ZrSiO4 [I4_1/amd], point defect N_{O} by r2SCAN meta-GGA -> Bader charge of the N atom in charge state +5 0.64 e, Bader charge of the N atom in charge state +4 0.41 e, Bader charge of the N atom in charge state 0 -1.45 e, Bader charge of the N atom in charge state -1 -1.94 e
ordered Mg0.5Zn0.5Se [P-4m2], point defect N_{Se}, atomically ordered alloy by r2SCAN+rVV10 -> Bader charge of the N atom in charge state -1 -1.89 e
ordered Mg0.5Zn0.5O [Pmc2_1], point defect N_{O}, ordered alloy, Wyckoff position 2a, neighbors: 2 Mg + 2 Zn, mean distance 1.98 Å by r2SCAN meta-GGA -> Bader charge of the N atom in charge state +3 -0.27 e, Bader charge of the N atom in charge state +1 -1.18 e, Bader charge of the N atom in charge state 0 -1.44 e, Bader charge of the N atom in charge state -1 -1.92 e